{"formula": "Au2CdSiS4", "sg": "I-42m", "xc": "DFT-r2SCAN", "calculated band gap [eV]": 0.5}